Computed values

formula  case  theory  remark  base-10 logarithm of the per-site forward rate constant in s⁻¹ at 200 °C and unit coverages  base-10 logarithm of the per-site forward rate constant in s⁻¹ at 300 °C and unit coverages  base-10 logarithm of the per-site forward rate constant in s⁻¹ at 400 °C and unit coverages  log₁₀(k_−1/s⁻¹), reverse step, per site with θ = 1 for each reacting adsorbate, T = 300 °C
conversion of surface-bound cyclo[CCCH₂CH₂CCHCH₂CH₂] to cyclo[CCCH₂CH₂CCCH₂CH₂] by O adatoms, with OH* as co-product, on Ir(100)  -  harmonic transition-state theory on optB88-vdW//rev-vdW-DF2  the same calculation in rev-vdW-DF2 missed its lab check on barriers  1.6  3.6  5.0  -0.9
reaction of adsorbed HI with adsorbed Cl to give adsorbed HCl and adsorbed I on Rh(111) pre-covered with 6.0 Cl atoms per nm²  surface cell area 1.01 nm²  harmonic transition-state theory on optB88-vdW//rev-vdW-DF2  the same calculation in rev-vdW-DF2 missed its lab check on clean surfaces' barriers; the barrier may be too low, as DFT didn't follow the whole path; DFT didn't follow the whole path  5.8  6.9  7.7  2.2